DFT results

HSE predicts that Li2HgGeS2Se2 (space group Fmm2) has a theoretical smallest valence-to-conduction band gap at the same k-point of 2.146 eV.

MACE-MPA-0 (machine-learned potential) predicts that Ti5CuNi2 (space group P42/mmc) has a transverse acoustic velocity v_T in polycrystalline form of 2.481 km/s and a Debye characteristic temperature from elastic data of 341.9 K.

r²SCAN predicts that CaPdBN (space group P4/nmm) (+3% biaxial strain in the (110) plane, other dimensions held) has an average in-plane stress (tensile positive) of 8.374 GPa.

r²SCAN gives CoPdS2 (space group P-6m2) an elastic stiffness coefficient c13 of 69.22 GPa, an elastic stiffness coefficient c33 of 424.3 GPa, an elastic stiffness coefficient c44 of 28.09 GPa, a Poisson's ratio (Hill) of 0.333, a polycrystalline longitudinal sound velocity of 5.412 km/s and a transverse acoustic velocity v_T in polycrystalline form of 2.711 km/s.

mBEEF gives CaB2F8 (space group P-3m1) (remark: doubtful) a hole effective mass (harmonic mean over directions) of 7.386 m0.

DSH gives O3-NaScO2 (space group R-3m) a theoretical smallest valence-to-conduction band gap at the same k-point of 7.982 eV.

r²SCAN predicts that Nb3Zr2W3 (space group Immm) (sheared by +2.4% between the [100] and [001] axes) has an electronic DOS in a window of about ±0.2 eV centered on the Fermi energy of 0.997 states/eV per atom, a strain-induced change in total energy of 1.651 meV atom⁻¹ and a shear component of the stress tensor of 1.261 GPa.

rev-vdW-DF2+SOC gives Ca2MnI6 (space group P-31m) a maximum spin magnetic moment on a single atom of 4.341 μ_B and a magnitude of the largest atomic orbital magnetic moment of 0.027 μ_B.

PET-OMAD-S (machine-learned potential) predicts that V7Cu (space group I4/mmm) has an elastic stiffness coefficient c44 of 20.59 GPa, a Poisson's ratio (Hill) of 0.417, a polycrystalline longitudinal sound velocity of 5.553 km/s, a transverse acoustic velocity v_T in polycrystalline form of 2.091 km/s and a Debye characteristic temperature from elastic data of 302.4 K.

r²SCAN gives CsHgN3O6 (space group R3) (-4.5% (0001) biaxial strain, out-of-plane dimension fixed) (remark: doubtful: two programs disagree under PBEsol) an average electron effective mass of 0.69 m0.

HSE gives Ni5Ag3 (space group Cmmm) (cell parameters taken from Ni5Cu3) (remark: doubtful: it relaxed to a cell whose proportions differ from the given one's by over 8%) a theoretical band-gap energy of 0.0 eV.

HSE gives YTaIr2Sb2 (space group Pmn21) an atomic volume of 21 Å³/atom.

GGA-PBEsol predicts that Cs3KRb2Te6 (space group Imm2) has a theoretical band-gap energy of 0.5 eV.

WC gives HfFeNiSi2 (space group I-4m2) a theoretical band-gap energy of 0.0 eV.

DFT-LDA predicts that Ca3SiO5 (space group I4/mcm) has a ΔE_f of -3.6 eV per atom. In the lab, Ca3SiO5 (phase not stated) shows a formation enthalpy of -699.5 kcal/mol, or -3.37 eV/atom (298 K).

HSEsol predicts that Ti4InN2S (space group P-6m2) has a compression modulus of 178 GPa.